r2SCAN+rVV10 run on TiN/Al0.67Sc0.33N/TiN stack in short circuit ((0001)-oriented wurtzite film, Ti-terminated (111) electrodes), 8 cation planes thick, ordered alloy with zigzag chains of the rarer cation, rock-salt TiN strained to fit the film, single domain, with Ga in place of all the outermost cations at its top interface, polarized away from the top interface (remark: not checked against measurements; the electrode is strained by up to 5.6%; an interface reacted; carriers spilled into the film in r2SCAN+rVV10, so barriers and fields reflect a pinned band edge, not the interface) finished: Ez in the film (+z along the out-of-plane polarization) = 14.9 MV/cm
TASK on r2SCAN+rVV10 geometries run on ferroelectric Pca2_1 Hf0.5Zr0.5O2(001) film sandwiched between Mo(110) electrodes under short-circuit conditions, 8 cation planes thick, ordered alloy, bcc Mo strained to fit the film, abrupt single-domain model, polarization counted from cubic fluorite, with Ti in place of all the outermost cations at its top interface, polarized toward the top interface (remark: not checked against measurements) finished: Ez in the film (+z along the out-of-plane polarization) = 3.5 MV/cm
PBEsol on r2SCAN+rVV10 geometries run on a shorted capacitor of tetragonal (P4mm) PbTiO3 (001) between Rh(001) electrodes, 16 cation planes thick, ending in TiO2 below and PbO above, fcc Rh strained to fit the film, abrupt single-domain model, polarized toward the top interface (remark: not checked against measurements) finished: Ez in the film (+z along the out-of-plane polarization) = 0.1 MV/cm
LDA on r2SCAN+rVV10 geometries run on a shorted capacitor of polar (Pca21) Hf0.5Zr0.5O2 (001) between N-ended TiN(111) electrodes, 8 cation planes thick, ordered alloy, rock-salt TiN strained to fit the film, abrupt single-domain model, polarization counted from cubic fluorite, with 1 O removed for each outermost cation at its top interface, polarized away from the top interface (remark: not checked against measurements) finished: Ez in the film (+z along the out-of-plane polarization) = 11.4 MV/cm
PBEsol on r2SCAN+rVV10 geometries run on a shorted capacitor of polar (Pca21) Hf0.5Zr0.5O2 (001) between W(110) electrodes, 8 cation planes thick, ordered alloy, bcc W strained to fit the film, abrupt single-domain model, polarization counted from cubic fluorite, with Y in place of all the outermost cations and 1/2 O removed for each outermost cation at its top interface, polarized toward the top interface (remark: not checked against measurements) finished: Ez in the film (+z along the out-of-plane polarization) = -1.7 MV/cm
LDA on r2SCAN+rVV10 geometries run on a shorted capacitor of polar (Pca21) Hf0.5Zr0.5O2 (111) between Pt(111) electrodes, 6 cation planes thick, ordered alloy, fcc Pt strained to fit the film, abrupt single-domain model, polarization counted from cubic fluorite, with Si in place of all the outermost cations at its top interface, polarized away from the top interface (remark: not checked against measurements; an electrode reconstructed; rough, as the potential in the film isn't linear; the film became distorted at an interface) finished: Ez in the film (+z along the out-of-plane polarization) = -6.6 MV/cm
RPBE on r2SCAN+rVV10 geometries run on a shorted capacitor of wurtzite Al0.67Sc0.33N (0001) between Pt(111) electrodes, 8 cation planes thick, ordered alloy with zigzag chains of the rarer cation, fcc Pt strained to fit the film, abrupt single-domain model, with Al in place of the metal of the electrode's first plane at its top interface, polarized away from the top interface (remark: not checked against measurements; an electrode reconstructed) finished: Ez in the film (+z along the out-of-plane polarization) = 0.2 MV/cm
RPBE on r2SCAN+rVV10 geometries run on MFM capacitor at 0 V (ferroelectric: Pca21 Hf0.5Zr0.5O2 (001), both electrodes: Co-terminated CoSi2 (001)), monodomain ordered-alloy film 8 cation layers thick, fluorite-type CoSi2 strained into registry with it, atomically sharp interfaces, cubic fluorite taken as zero polarization (remark: not checked against measurements; the electrode is strained by up to 5.1%) finished: Ez in the film (+z along the out-of-plane polarization) = 8.6 MV/cm
PBEsol on r2SCAN+rVV10 geometries run on shorted capacitor of polar (Pca21) Hf0.5Zr0.5O2 (001) on Ti-ended TiN(111) and under Ir(111), 8 cation planes thick, ordered alloy, rock-salt TiN and fcc Ir strained to fit the film, abrupt single-domain model, polarization counted from cubic fluorite, polarized toward the top interface (remark: not checked against measurements; the top electrode is strained by up to 6.9%) finished: Ez in the film (+z along the out-of-plane polarization) = 9.4 MV/cm
LDA on r2SCAN+rVV10 geometries run on (0001)-oriented wurtzite-type Al0.86Sc0.14N between Mo-terminated MoN(0001) electrodes at zero bias, 8-cation-plane alloy film, zigzag-chain minority-cation order, NiAs-type MoN strained to match, abrupt contacts, single-domain state (remark: not checked against measurements) finished: Ez in the film (+z along the out-of-plane polarization) = 3.2 MV/cm
PBEsol on r2SCAN+rVV10 geometries run on T-phase (P4mm) PbZr0.5Ti0.5O3 (001) layer between two grounded Ir (001) contacts, 17 metal-cation planes, (Zr,Ti)O2-ended, ordered alloy, fcc Ir coherently strained to the film, abrupt and single-domain (remark: not checked against measurements; carriers spilled into the film in r2SCAN+rVV10, so barriers and fields reflect a pinned band edge, not the interface) finished: Ez in the film (+z along the out-of-plane polarization) = -3.2 MV/cm